First-principles data

When GaS [R-3m] (under 4 GPa pressure) is calculated with HSE06+D3, the electron effective mass is 0.42 electron masses.

We ran LDA on InSbS2 [R3m] ((0001) in-plane biaxial strain of +1.5%, no out-of-plane cell relaxation) (remark: doubtful) and found that its electron effective mass is 0.28 electron masses.

When C18H14O2Se2 [P-1] (under biaxial strain of -1.5% in the (001) plane) is calculated with AK13 (remark: doubtful), the electron effective mass is 2.38 electron masses.

When MgVO3 [Cmcm] (under biaxial strain of -1% in the (010) plane) is calculated with r2SCAN, the electron effective mass is 2.35 electron masses.

We ran rev-vdW-DF2 on CH4N2Se [P4/nmm] (under 0.5 GPa pressure) and found that its electron effective mass is 0.79 electron masses.

When PbZrN2 [I-42d] is calculated with r2SCAN, the electron effective mass is 0.48 electron masses.

When NaPbCoH6 [Cm] is calculated with PBEsol (remark: doubtful), the electron effective mass is 0.75 electron masses.

We ran rev-vdW-DF2 on AlB2N3 [Cm] and found that its electron effective mass is 0.97 electron masses.

When C2H18CdN2O12S2 [P-1] (at 0.5 GPa) is calculated with HSE06+D3(BJ), the electron effective mass is 0.81 electron masses.

When SrTa2O6 [C2/m] ((100) in-plane biaxial strain of +1.5%, no out-of-plane cell relaxation) is calculated with HSE06, the electron effective mass is 1.13 electron masses.

When C18H10Cl2 [P-1] (at 2 GPa) is calculated with LDA (remark: doubtful), the electron effective mass is 4.36 electron masses.

We ran r2SCAN on KCuBi2O2Se2 [P-4m2] (cell parameters taken from AgCuBi2O2Se2) and found that its electron effective mass is 0.23 electron masses.

When SnZrO3 [Amm2] ((010) in-plane biaxial strain of +1%, no out-of-plane cell relaxation) is calculated with LMBJ, the electron effective mass is 0.44 electron masses.

We ran r²SCAN+D3(BJ) on C17H10N5O8Se4 [P-1] (remark: doubtful) and found that its electron effective mass is 6.00 electron masses.

When zinc blende MgSe ([001], [110] shear strain component = +2.25%) is calculated with HSE06, the electron effective mass is 0.20 electron masses.

When BaInAlO4 [I4mm] is calculated with WC, the electron effective mass is 0.25 electron masses.